Computed values

Formula & Case & Method & Remark & Thermochemical threshold energy at 0 K [eV] \\
\hline
gas-phase dissociative electron attachment e⁻ + Fe(CO)4(SMe2) → Fe(CO)3(SMe2)⁻ + CO & - & B2GP-PLYP-D3(BJ)//ωB97X-D3(BJ) & not checked against measurements; the double hybrid and the other functionals disagree; spin-contaminated & 2.26 \\
dissociative electron capture by gaseous Ga(GeH₃)Cl₂ to give Ga(GeH₃)Cl + Cl⁻ & - & CCSD(T)//ωB97X-D3(BJ) & not checked against measurements & 0.75 \\
the gas-phase ion-pair formation e⁻ + TiF4(C2H4) → TiF4⁻ + C2H4⁺ + e⁻ & - & PBE0-D3(BJ)//ωB97X-D3(BJ) & not checked against measurements & 8.78 \\
the gas-phase ion-pair formation e⁻ + Ga(CF3)2 → Ga(CF3)⁺ + CF3⁻ + e⁻ & - & PBE0-D3(BJ)//ωB97X-D3(BJ) & not checked against measurements & 7.97 \\
gas-phase reaction e + Si₂H₃ → SiH₂Si + H⁺ + 2e & parent molecule: disilenyl radical & B2GP-PLYP-D3(BJ)//ωB97X-D3(BJ) & not checked against measurements & 16.30 \\
the gas-phase dissociative ionization e⁻ + GaF2I → GaF2⁺ + I + 2 e⁻ & - & B2GP-PLYP-D3(BJ)//ωB97X-D3(BJ) & not checked against measurements & 12.20 \\
electron-induced dipolar dissociation of gaseous WF₂(NH₂) into F⁻ and WF(NH₂)⁺ & - & CCSD(T)//ωB97X-D3(BJ) & not checked against measurements; a ground state's spin is unsure & 9.87 \\
gas-phase dissociative electron attachment e⁻ + Ga(NMe2)2 → Ga(NMe2) + NMe2⁻ & - & r2SCAN-D4//ωB97X-D3(BJ) & not checked against measurements & 0.64 \\